{"formula": "gaseous Mo(allyl)2", "case": "name: bis(allyl)molybdenum", "xc": "binary-encounter-Bethe (BEB) theory on G0W0 levels//ωB97X-D3(BJ)", "remark": "not checked against measurements; a ground state's spin is unsure", "total electron impact ionisation cross-section at 50 eV [Å²]": 24.1, "total electron impact ionisation cross-section at 70 eV [Å²]": 24.7, "total electron impact ionisation cross-section at 100 eV [Å²]": 23.6, "total electron impact ionisation cross-section at 200 eV [Å²]": 18.2, "total electron impact ionisation cross-section at 500 eV [Å²]": 10.5, "total electron impact ionisation cross-section at 1000 eV [Å²]": 6.33}
{"formula": "β-phase Si3N4(0001) at coverages of 6.0 NH2 nm⁻² and 6.0 NH nm⁻²", "case": "reaction N-H* + N-Si(NH2)3* → (N)2Si(NH2)2* + NH3 (condensation; following N-H* + SiCl4 → N-SiCl3* + HCl and then N-SiCl3* + NH3 → N-SiCl2(NH2)* + HCl and then N-SiCl2(NH2)* + NH3 → N-SiCl(NH2)2* + HCl and then N-SiCl(NH2)2* + NH3 → N-Si(NH2)3* + HCl; the grafted Si is bonded to one NH of the surface), 1.50 nm² supercell", "xc": "HSE06-D3(BJ)//r2SCAN+rVV10 with a CCSD(T) cluster correction", "remark": "not checked against measurements; the by-product is still bonded", "energy change to the adsorbed products, before desorption [eV]": 1.71}